[DFT-LDA] wurtzite Zn0.67Mg0.33O with Zr on 4.17% of the cation sites and compensating vacancies on 4.17% of the cation sites, stress-free, one quasi-random Zn28Mg16Zr2O48 cell (remark: the same calculation in r2SCAN+rVV10 missed its lab check): ε_∞ perpendicular to c = 3.91, high-frequency dielectric constant parallel to the c axis = 4.03
[DFT-LDA] Mg and Si co-doped wurtzite AlN (8.33% and 8.33% of cation sites, respectively), (0001) film, -2% epitaxial strain, one Al40Mg4Si4N48 SQS supercell (remark: the same calculation in r2SCAN+rVV10 missed its lab check): ε_∞ perpendicular to c = 4.44, high-frequency dielectric constant parallel to the c axis = 4.72
[DFT-LDA] Lu-doped wurtzite GaN with Lu on 50% of cation sites, fully relaxed Ga24Lu24N48 supercell, one special quasi-random structure (remark: the same calculation in r2SCAN+rVV10 missed its lab check): ε_∞ perpendicular to c = 6.39, high-frequency dielectric constant parallel to the c axis = 6.65
[DFT-LDA] Y-doped wurtzite Al0.83Sc0.17N with Y on 4.17% of cation sites, fully relaxed Al38Sc8Y2N48 supercell, one special quasi-random structure (remark: the same calculation in r2SCAN+rVV10 missed its lab check): ε_∞ perpendicular to c = 5.08, high-frequency dielectric constant parallel to the c axis = 5.29
[r²SCAN] Sb-doped wurtzite GaN with Sb on 33.3% of cation sites, fully relaxed Ga32Sb16N48 supercell, one special quasi-random structure (remark: the same calculation in r2SCAN+rVV10 missed its lab check): ε_∞ perpendicular to c = 7.88, high-frequency dielectric constant parallel to the c axis = 9.00
[DFT-LDA] wurtzite AlN with Hf on 8.33% of the cation sites and C on 8.33% of the anion sites, stress-free, one quasi-random Al44Hf4C4N44 cell (remark: the same calculation in r2SCAN+rVV10 missed its lab check): ε_∞ perpendicular to c = 5.00, high-frequency dielectric constant parallel to the c axis = 5.41
[GGA-PBEsol] In-doped wurtzite AlN with In on 33.3% of cation sites, (0001) film, +1% epitaxial strain, one Al32In16N48 SQS supercell (remark: the same calculation in r2SCAN+rVV10 missed its lab check): ε_∞ perpendicular to c = 5.53, high-frequency dielectric constant parallel to the c axis = 5.78
[HSE] Sb-doped wurtzite AlN with Sb on 25% of cation sites, fully relaxed Al36Sb12N48 supercell, one special quasi-random structure (remark: the same calculation in r2SCAN+rVV10 missed its lab check): ε_∞ perpendicular to c = 6.42, high-frequency dielectric constant parallel to the c axis = 6.89
[GGA-PBEsol] Zn and Zr co-doped wurtzite GaN (8.33% and 8.33% of cation sites, respectively), (0001) film, -2% epitaxial strain, one Ga40Zn4Zr4N48 SQS supercell (remark: the same calculation in r2SCAN+rVV10 missed its lab check): ε_∞ perpendicular to c = 6.17, high-frequency dielectric constant parallel to the c axis = 6.56
[r2SCAN+rVV10] wurtzite ZnO with Na on 4.17% of the cation sites and compensating vacancies on 2.08% of the O sites, stress-free, one quasi-random Zn46Na2O47 cell (remark: this method missed its lab check): ε_∞ perpendicular to c = 4.36, high-frequency dielectric constant parallel to the c axis = 4.39
[r2SCAN+rVV10] wurtzite AlN with Sc on 8.33% of the cation sites, (0001) film at +3% biaxial strain, one quasi-random Al44Sc4N48 cell (remark: this method missed its lab check): ε_∞ perpendicular to c = 4.48, high-frequency dielectric constant parallel to the c axis = 4.66
[GGA-PBEsol] Sc-doped wurtzite AlN with Sc on 33.3% of cation sites, (0001) film, -1% epitaxial strain, one Al32Sc16N48 SQS supercell (remark: the same calculation in r2SCAN+rVV10 missed its lab check): ε_∞ perpendicular to c = 5.38, high-frequency dielectric constant parallel to the c axis = 5.67
[GGA-PBEsol] wurtzite AlN with B on 16.7% of the cation sites and Lu on 16.7% of the cation sites, stress-free, one quasi-random Al32B8Lu8N48 cell (remark: the same calculation in r2SCAN+rVV10 missed its lab check): ε_∞ perpendicular to c = 5.33, high-frequency dielectric constant parallel to the c axis = 5.48
[GGA-PBEsol] Zn and Si co-doped wurtzite AlN (4.17% and 4.17% of cation sites, respectively), fully relaxed Al44Zn2Si2N48 supercell, one special quasi-random structure (remark: the same calculation in r2SCAN+rVV10 missed its lab check): ε_∞ perpendicular to c = 4.61, high-frequency dielectric constant parallel to the c axis = 4.84
[r2SCAN+rVV10] Mg and Si co-doped wurtzite Al0.75Sc0.25N (4.17% and 4.17% of cation sites, respectively), fully relaxed Al32Sc12Si2Mg2N48 supercell, one special quasi-random structure (remark: this method missed its lab check): ε_∞ perpendicular to c = 4.80, high-frequency dielectric constant parallel to the c axis = 5.02
[r2SCAN+rVV10] Mg-doped wurtzite ZnO with Mg on 33.3% of cation sites, (0001) film, 0% epitaxial strain, one Zn32Mg16O48 SQS supercell (remark: this method missed its lab check): ε_∞ perpendicular to c = 3.66, high-frequency dielectric constant parallel to the c axis = 3.73
[r²SCAN] Li and Ta co-doped wurtzite GaN (12.5% and 12.5% of cation sites, respectively), fully relaxed Ga36Li6Ta6N48 supercell, one special quasi-random structure (remark: the same calculation in r2SCAN+rVV10 missed its lab check): ε_∞ perpendicular to c = 5.93, high-frequency dielectric constant parallel to the c axis = 6.31
[GGA-PBEsol] Mg/O co-substituted wurtzite Al0.67Sc0.33N (8.33% of cation sites Mg, 8.33% of anion sites O), fully relaxed Al28Sc16Mg4N44O4 supercell, one special quasi-random structure (remark: the same calculation in r2SCAN+rVV10 missed its lab check): ε_∞ perpendicular to c = 5.28, high-frequency dielectric constant parallel to the c axis = 5.58
[DFT-LDA] B-doped wurtzite Ga0.75Sc0.25N with B on 16.7% of cation sites, fully relaxed Ga28Sc12B8N48 supercell, one special quasi-random structure (remark: the same calculation in r2SCAN+rVV10 missed its lab check): ε_∞ perpendicular to c = 6.30, high-frequency dielectric constant parallel to the c axis = 6.47
[HSE] wurtzite GaN with B on 4.17% of the cation sites, stress-free, one quasi-random Ga46B2N48 cell (remark: the same calculation in r2SCAN+rVV10 missed its lab check): ε_∞ perpendicular to c = 5.09, high-frequency dielectric constant parallel to the c axis = 5.23
[r²SCAN] La-doped wurtzite AlN with La on 8.33% of cation sites, (0001) film, +2% epitaxial strain, one Al44La4N48 SQS supercell (remark: the same calculation in r2SCAN+rVV10 missed its lab check): ε_∞ perpendicular to c = 4.70, high-frequency dielectric constant parallel to the c axis = 4.80
[GGA-PBEsol] wurtzite Al0.67Sc0.33N with B on 8.33% of the cation sites, (0001) film at -3% biaxial strain, one quasi-random Al28Sc16B4N48 cell (remark: the same calculation in r2SCAN+rVV10 missed its lab check): ε_∞ perpendicular to c = 5.58, high-frequency dielectric constant parallel to the c axis = 5.81
[HSE] Mg and V co-doped wurtzite AlN (4.17% and 2.08% of cation sites, respectively), fully relaxed Al45Mg2VN48 supercell, one special quasi-random structure (remark: the same calculation in r2SCAN+rVV10 missed its lab check): ε_∞ perpendicular to c = 4.26, high-frequency dielectric constant parallel to the c axis = 4.47
[GGA-PBEsol] wurtzite GaN with Mg on 4.17% of the cation sites and O on 4.17% of the anion sites, stress-free, one quasi-random Ga46Mg2N46O2 cell (remark: the same calculation in r2SCAN+rVV10 missed its lab check): ε_∞ perpendicular to c = 5.76, high-frequency dielectric constant parallel to the c axis = 5.93